Formula & Space group & Theory & ρ [g/cm³] \\
\hline
Te$_{20}$O$_{41}$ & P1 & DFT (r2SCAN) & 5.50 \\